{"formula": "Cs₃AgF₆", "sg": "I4/mmm, no. 139", "xc": "r2SCAN", "electron effective mass m* [m_e]": 1.00}
{"formula": "BaCo₃V₂O₈(OH)₂", "sg": "R3̄m, no. 166", "xc": "HSE06", "computed lowest direct bandgap [eV]": 3.83}
{"formula": "Zr₆Cu₅Ga", "sg": "Immm, no. 71", "xc": "r2SCAN", "average Bader volume per Zr atom [Å3]": 15.9, "average Bader volume per Cu atom [Å3]": 18.9, "average Bader volume per Ga atom [Å3]": 21.6}
{"formula": "Ca₄IrGa₃", "sg": "Pmm2, no. 25", "xc": "r2SCAN", "imaginary part of the interband dielectric function at 0.5 eV": 32, "imaginary part of the interband dielectric function at 0.75 eV": 35, "imaginary part of the interband dielectric function at 1 eV": 34, "imaginary part of the interband dielectric function at 1.25 eV": 21, "imaginary part of the interband dielectric function at 1.5 eV": 16, "imaginary part of the interband dielectric function at 2 eV": 14}
{"formula": "CaTi₂Ga₄", "sg": "I4/mmm, no. 139", "xc": "r2SCAN", "relative change in magnetic moment per unit volumetric strain, (dM/M)/(dV/V)": 1.54, "K [GPa]": 87.8}
{"formula": "AcAu₂Br₈", "sg": "I422, no. 97", "xc": "r2SCAN+rVV10", "minimum Au–Br interatomic distance [Å]": 2.51, "minimum Ac–Br interatomic distance [Å]": 3.15}
{"formula": "CaPt₂InGe", "sg": "P4/nmm, no. 129", "xc": "r2SCAN", "remark": "metallic, and in good metals electrons carry most of the heat", "B/G": 5.21, "P-wave velocity V_P [km s⁻¹]": 3.62, "shear wave velocity [km s⁻¹]": 1.41, "average sound velocity [km s⁻¹]": 1.60, "T_D [K]": 175, "κ_ph,min [W m-1 K-1]": 0.48}
{"formula": "CrMn₃Pt₁₂", "sg": "P4/mmm, no. 123", "xc": "r2SCAN", "partial DOS of Cr 3d states at E_F per eV and Cr atom": 1.54, "partial DOS of Mn 3d states at E_F per eV and Mn atom": 0.20, "partial DOS of Pt 5d states at E_F per eV and Pt atom": 0.83}
{"formula": "red bronze KMo₃O₉", "sg": "C2/m, no. 12", "xc": "r2SCAN+U", "K-site V_zz [×10²¹ V/m²]": -1.16, "EFG asymmetry (K)": 0.40, "K quadrupolar coupling constant C_Q (absolute value) [MHz]": 1.69, "K NQR frequency ν_NQR (highest line) [MHz]": 0.869}
{"formula": "TiMnFe", "sg": "Imma", "xc": "r2SCAN", "volume [A^3/atom]": 13.4}
{"formula": "Hf₂TaB₆", "sg": "P6/mmm, no. 191", "xc": "r2SCAN", "computed band gap with SOC [eV]": 0.00}
{"formula": "YNiSi3", "sg": "Cmmm", "xc": "r2SCAN", "shear elastic modulus [GPa]": 94.0, "Young's modulus (Y) [GPa]": 227, "Poisson ratio": 0.21, "crystallographic density D_x [g cm⁻³]": 4.74, "K [GPa]": 126, "A^U": 0.12}
{"formula": "C18H5F5", "sg": "P-1", "xc": "r2SCAN+rVV10", "volume [A^3/atom]": 11.6}
{"formula": "CsFeCr₂O₈", "sg": "P3̄, no. 147", "xc": "r2SCAN+U", "Cr-site V_zz [×10²¹ V/m²]": 0.044, "EFG asymmetry (Cr)": 0.27, "Cr quadrupolar coupling constant C_Q (absolute value) [MHz]": 0.161, "Cr NQR frequency ν_NQR (highest line) [MHz]": 0.082}
{"formula": "Ag₂ZnF₈", "sg": "P4/mcc, no. 124", "xc": "r2SCAN", "shear elastic modulus [GPa]": 24.4, "Young's modulus (Y) [GPa]": 61.5, "Poisson ratio": 0.26, "crystallographic density D_x [g cm⁻³]": 4.89, "K [GPa]": 39.0, "A^U": 0.86}
{"formula": "KNiScCl₆", "sg": "P312, no. 149", "xc": "r2SCAN+U+rVV10 shifted to the HSE06 gap", "ordinary refractive index at 589 nm": 1.78, "c-axis refractive index at 589 nm": 1.75}
{"formula": "Ti4Ru3Pd", "sg": "Pmmm", "xc": "r2SCAN", "remark": "metallic, and in good metals electrons carry most of the heat", "B/G": 2.73, "P-wave velocity V_P [km s⁻¹]": 6.07, "shear wave velocity [km s⁻¹]": 3.01, "average sound velocity [km s⁻¹]": 3.38, "T_D [K]": 410, "κ_ph,min [W m-1 K-1]": 1.1}
{"formula": "LaIr₂Si", "sg": "I4₁/amd, no. 141", "case": "193Ir Mössbauer effect", "xc": "r2SCAN", "mean isomer shift δ with respect to metallic iridium [mm/s]": 1.00}
{"formula": "K₂GeP₂", "sg": "Ibam, no. 72", "xc": "r2SCAN+rVV10", "Ge quadrupolar coupling constant C_Q (absolute value) [MHz]": 6.20, "Ge NQR frequency ν_NQR (highest line) [MHz]": 0.993, "P-site V_zz [×10²¹ V/m²]": -8.71, "EFG asymmetry (P)": 0.87}
{"formula": "Ti2Bi", "sg": "I4/mmm", "xc": "r2SCAN", "net spin moment [Bohr magnetons per atom]": 0.30}
{"formula": "La₃Co₄Ga₂", "sg": "C2/m, no. 12", "xc": "r2SCAN", "net spin moment [Bohr magnetons per atom]": 0.00}
{"formula": "CaRu₂Ge₂", "sg": "Fddd, no. 70", "xc": "r2SCAN", "ħω_p (intraband, unscreened) [eV]": 1.61, "minimum unscreened plasma energy over polarizations [eV]": 1.14, "lowest plasmon energy ħω_pl [eV]": 17.15, "total solar absorptance of an opaque surface [%]": 54, "visible light transmittance of a 10 nm film [%]": 31, "hyperbolic spectral bandwidth Δ(ħω) [eV]": 0.13}
{"formula": "CsHgCrBr6", "sg": "P312", "xc": "r2SCAN+U+rVV10", "hole effective mass in the ab plane [m_e]": 6.3, "hole effective mass along the c axis [m_e]": 27}
{"formula": "CaRu₄Ge₆", "sg": "I4̄2m, no. 121", "xc": "r2SCAN", "L*": 72, "a*": 1, "yellowness (b*)": -2, "C*": 2}